Computed values

* clean Cu$_2$O(111) surface, surface Cu atom (bonded to O, and to O of the adsorbate; 0.6 Å below the adsorbate-free surface's top heavy atom) beside intact adsorbed HCOOH, at a coverage of 0.81/nm²: r²SCAN ΔSCF on r²SCAN+rVV10 geometries (remark: its lab check passed, but had no case like this; another termination may be more stable; the surface is metastable, as it has a lower form; partly dissociated, with a bond stretched by over 18%; includes a rearrangement of the slab; its calibration, in a metal, may not carry over; less sure for a transition metal in a compound) binding energy E$_b$ of the copper 2p3/2 level with respect to the vacuum level of the surface without adsorbates (calibrated to one measured line) 937.60 eV